SiGeCl4 (Pmn21) / r2SCAN+D3(BJ)-ATM / atomic volume: 28.7 Å^3/atom
BaMg3Se4 (Pm-3m) / GGA-PBEsol / atomic volume: 25.2 Å^3/atom
Ti6AlSb2 (P-62m) / HSE / theoretical band gap: 0.00 eV
Lu6P3TeSe2 (C2/m) / HSE / formation energy: -1.78 eV per atom
GaAlB2N4 (R3m), 10 GPa / DD-r2SCANH / theoretical smallest valence-to-conduction band gap at the same k-point: 5.862 eV
Ti3Sn (Pm-3m), +1% uniaxial strain along [111] / rSCAN (remark: doubtful) / mean Fermi velocity ⟨vF⟩: 1.875 10⁵ m/s
Ba2HfPdO6 (Fm-3m) / rSCAN / theoretical band gap: 1.44 eV
Zr2P2S (I4/mmm) / GGA-PBEsol / formation energy: -0.91 eV per atom
MgAg2Cu (I4/mmm), +2.4% biaxial strain in the (110) plane / r²SCAN / ε⊥ (normal to the (110) plane): -1.878 %
CaLaPd2Sb2 (P-3m1), at the lattice parameters of BaLaPd2Sb2 / HSE / lowest Γ-point phonon frequency excluding acoustic modes (imaginary reported as negative): 45.10 cm⁻¹
Na2HgSiS4 (I-42m) / r²SCAN / theoretical band gap: 1.60 eV
Tl4Au4Se2TeS (Imm2) / GGA-PBEsol / formation energy: -0.14 eV per atom